DFT results

Cl_O in amorphous In-Ga oxide (In:Ga = 1:1), at an O site originally bonded to Ga at 2.02 Å, In at 2.09 Å, In at 2.17 Å, In at 2.33 Å, Fermi level at the conduction band minimum, against ½Cl2 and ½O2 by HSE06 (remark: a learned potential made the glass; not checked against measurements; one site in one model; the ion has left its site, so it's more like an interstitial near a neutral vacancy) → formation energy (charge -1) 2.72 eV
c-C(CH)CHCHCHCH/Ir(111) by optB88-vdW//rev-vdW-DF2 (remark: the same calculation in rev-vdW-DF2 missed its lab check) → formation energy (against CH4(g) and H2(g)) 5.41 eV
AlH2(N(CH3)3) adsorbed on Rh(111) by r2SCAN+rVV10//rev-vdW-DF2 (remark: the same calculation in rev-vdW-DF2 missed its lab check; the slab's lower magnetic state isn't used) → formation energy (against Al(s), CH4(g), NH3(g) and H2(g)) -1.16 eV
one added water molecule (whole or as two hydroxyls) in amorphous In-Ga-Zn oxide (In:Ga:Zn = 2:1:2), at a site beside a void where it rests at charge 0 as a whole molecule, with O bonded to Zn at 2.07 Å, Fermi level at the conduction band minimum, against water vapour by HISS (remark: a learned potential made the glass; not checked against measurements, and a related check on crystals missed; without dispersion; one site in one model) → formation energy (charge 0) -0.50 eV
CHC adsorbed on (111)-oriented, Al/Sc-terminated Al3Sc after predeposition of 13.8 Al atoms per nm², 1.16 nm² cell by RPBE//rev-vdW-DF2 (remark: the same calculation in rev-vdW-DF2 missed its lab check on clean surfaces) → formation energy (against CH4(g) and H2(g)) 3.71 eV, change in adsorption energy from the clean surface (positive if weaker) 0.00 eV
BBB adsorbed on Mo(110) by r2SCAN+rVV10//rev-vdW-DF2 (remark: the same calculation in rev-vdW-DF2 missed its lab check) → formation energy (against BH3(g) and H2(g)) -4.10 eV
Al(C2H5)(acac) fragment on mixed-terminated (Al/Ir) IrAl(110), acac: acetylacetonate by RPBE//rev-vdW-DF2 (remark: the same calculation in rev-vdW-DF2 missed its lab check) → formation energy (against Al(s), CH4(g), H2O(g) and H2(g)) 5.69 eV
adsorbed CH2C on the Si-terminated (011) surface of MnP-type RhSi (axis convention b < a < c) by r2SCAN+rVV10//rev-vdW-DF2 (remark: the same calculation in rev-vdW-DF2 missed its lab check) → formation energy (against CH4(g) and H2(g)) 3.00 eV